- Ag₂Al₃ (101̄1) (R3̄m), slab thickness = 7.6 Å: LDA calculated VBM–CBM gap 0.00 eV
- Ti6CSb2 (Fm-3m), (101) surface, 4.8 Å film: HSE06 (remark: doubtful) calculated VBM–CBM gap 0.22 eV
- Hf₂SnSSe₅ (Cm): LDA (remark: doubtful: the gap is so narrow that the bands may be crossed or inverted) calculated VBM–CBM gap 0.04 eV
- Ba, (0001) film, about 14 Å thick, with Ca for the outermost Ba: HSE06 calculated VBM–CBM gap 0.00 eV
- Ca₂Au₆Sb (101̄0) (P3̄m1), slab thickness = 22.0 Å: HSE06 calculated VBM–CBM gap 0.00 eV
- Zr₃Ag₅ (P4/mmm): HSE06 calculated VBM–CBM gap 0.00 eV
- TiNbMo₅ (Fmm2): optPBE-vdW calculated VBM–CBM gap 0.00 eV
- K₂PdHg₂Cl₈ (C2/m): HSE06 calculated VBM–CBM gap 3.46 eV
- MgBe₂Hg₉S₆Te₆ (Cm): HSE06 (remark: doubtful: the k-mesh, or the interpolation on it, may be too coarse) calculated VBM–CBM gap 0.18 eV
- RbInSbH (R3m): HSE06 calculated VBM–CBM gap 1.37 eV
- K₂W₂O₇ (010) (P2₁/c), slab thickness = 13.7 Å: HSE06 calculated VBM–CBM gap 3.75 eV
- V₄Ni₃ (P6/mmm): HSE06 calculated VBM–CBM gap 0.00 eV
- BaYCuSe₃ (010) (P2₁/m), slab thickness = 6.1 Å: vdW-DF-C09 calculated VBM–CBM gap 1.05 eV
- LaPd₄Sn₆ (001) (I4̄2m), slab thickness = 15.0 Å: HSE06 calculated VBM–CBM gap 0.00 eV
- CeRu₂P₂ (100) (I4/mmm), slab thickness = 4.0 Å: BLYP calculated VBM–CBM gap 0.00 eV
- LaPd2GeSb (P4/nmm), (110) surface, 8.9 Å film: HSE06 calculated VBM–CBM gap 0.00 eV
- Ti₂SnN (112̄0) (P6₃/mmc), slab thickness = 4.7 Å: HSE03 calculated VBM–CBM gap 0.00 eV
- LaPd₄Sn₂ (001) (P4₂/mnm), slab thickness = 4.2 Å: HSE06 calculated VBM–CBM gap 0.00 eV
- HfCrP (Pnma): HSE12 calculated VBM–CBM gap 0.00 eV
- Rb₄AlIn₃Bi₄H₄ (P3m1): HSE06 calculated VBM–CBM gap 0.55 eV
- Ta₆Mo (101̄0) (R3̄), slab thickness = 10.5 Å: HISS calculated VBM–CBM gap 0.00 eV
- Y₂CoAg (110) (P4/mmm), slab thickness = 7.1 Å: HSE06 calculated VBM–CBM gap 0.00 eV
- MgAc₂O₄ (100) (I4/mmm), slab thickness = 9.8 Å: r2SCAN+D4 calculated VBM–CBM gap 2.43 eV
- SrSn₅ (010) (Immm), slab thickness = 13.9 Å: PBEsol calculated VBM–CBM gap 0.00 eV
- Ta₄In (100) (C2/m), slab thickness = 6.8 Å: HSE06 calculated VBM–CBM gap 0.00 eV
- ZrCuGa (112̄0) (P6̄m2), slab thickness = 4.1 Å: r2SCAN+D3(BJ)-ATM calculated VBM–CBM gap 0.00 eV
- Y₄ScAu₅ (P4/mmm): HISS calculated VBM–CBM gap 0.00 eV
- hexagonal YGaO₃ (P6₃cm): PBEsol calculated VBM–CBM gap 3.04 eV
- W₃Te₄, thin (101̄1)-oriented layer, thickness ≈ 14 Å: HSE12s calculated VBM–CBM gap 0.00 eV
- TiCoAs (Pnma): HSE06 calculated VBM–CBM gap 0.00 eV
- Zr₃Ir₂PdAl₃, thin (101̄0)-oriented layer, ~12 Å thick, indexed on the ordered crystal's axes: PBEsol calculated VBM–CBM gap 0.00 eV
- Zr2PdAl3 (P63/mmc), (10-10) surface, 13.9 Å film: HSE06 calculated VBM–CBM gap 0.00 eV